{"compound": "trifluorosulfonium tetrafluoroborate", "space_group": "No. 146", "method": "optB86b-vdW", "net magnetic moment [μB/atom]": 0.00}
{"compound": "LaBiTh2O4", "space_group": "No. 129", "method": "HSE", "calculated band gap [eV]": 1.04}
{"compound": "Zr3O2", "space_group": "R-3c", "system": "(10-11) surface", "method": "r²SCAN", "work function [eV]": 2.91}
{"compound": "ordered Hf1.5Ti0.5Ni", "space_group": "No. 227", "method": "r²SCAN", "shear modulus [GPa]": 56.8, "Young's modulus [GPa]": 150}